Computed values

| Crystal | Symmetry | System | Theory | Remark | Result |
|---|---|---|---|---|---|
| ordered Si$_{0.125}$Ge$_{0.875}$ | P3m1 | - | SCAN | - | atomic volume 22.5 Å³ per atom |
| Zr$_{2}$HfCN$_{2}$ | P3m1 | - | DFT-PBE | - | atomic volume 12.3 Å³ per atom |
| NbLiS$_{3}$ | R3c | - | PET-MAD-S 1.6 (machine-learned potential) | doubtful: the cell is unstable against strain in DFT | c$_{11}$ 81.66 GPa; c$_{12}$ 25.62 GPa; c$_{13}$ 27.57 GPa; c$_{33}$ 87.76 GPa; c$_{44}$ -1.36 GPa |
| In$_{3}$Lu | Pm-3m | - | DFT-PBEsol | doubtful | mean magnitude of the group velocity on the Fermi surface 7.262 10⁵ m/s |
| WMoO6 | Cmcm | -4.5% biaxial strain in the (001) plane | SevenNet-l3i5 (machine-learned potential) | - | ΔE vs. the undeformed cell 76.08 meV atom⁻¹; mean in-plane normal stress in the tension-positive convention -21.03 GPa |
| zinc-blende InAs | F-43m | -2.4% biaxial strain in the (001) plane, other dimensions held | DFT-PBE | - | mean distance to the closest neighbouring atom 2.638 Å; shortest center-to-vertex distance in the As coordination polyhedron 2.638 Å; distance from arsenic to the furthest atom in its first coordination sphere 2.638 Å |
| TaPb$_{2}$ScO$_{6}$ | Amm2 | +3.6% biaxial strain in the (010) plane | DFT-PBEsol | - | lowest ω$_{opt}$(Γ) (< 0 if imaginary) 46.86 cm-1 |
| Al4PAs3 | Amm2 | -2.4% biaxial strain in the (001) plane | DFT-PBEsol | - | lattice parameter a 3.889 Å; lattice parameter b 7.775 Å; c-axis length 11.52 Å; D$_{calc}$ 3.467 g/cm^3; mean distance to the closest neighbouring atom 2.400 Å; shortest center-to-vertex distance in the Al coordination polyhedron 2.375 Å |
| VTiNb$_{2}$S$_{8}$ | Cm | - | DFT (LDA) | - | density of states within about 0.4 eV of the Fermi energy 0.498 states/eV per atom; largest local spin magnetic moment μ$_{spin}$ 0.001 μB |
| Al$_{3}$Ga$_{3}$NSb$_{5}$ | Pmm2 | - | DFT-PBE | - | E$_{f}$ 0.03 eV/atom |
| Pb$_{3}$NiAu$_{10}$O$_{12}$ | C2 | - | PBE+U | - | largest local spin magnetic moment μ$_{spin}$ 1.780 μB |
| orthorhombic TiBaO$_{3}$ | - | +1.2% biaxial strain in the (001) plane | DFT-PBEsol | - | distance from oxygen to the furthest atom in its first coordination sphere 2.011 Å; strain perpendicular to the (001) plane -0.564 % |